[r²SCAN+U] TiTaO4 (space group I41md, No. 109): percentage change in lattice constant a for a volume change of 1% = 0.33, per cent change in c-axis length for a unit-cell volume change of 1 per cent = 0.34
[r²SCAN] SrCu(SeO3)2 (space group C2/c, No. 15): percentage change in lattice constant a for a volume change of 1% = 0.60, per cent change in b-axis length for a unit-cell volume change of 1 per cent = 0.22, per cent change in c-axis length for a unit-cell volume change of 1 per cent = 0.18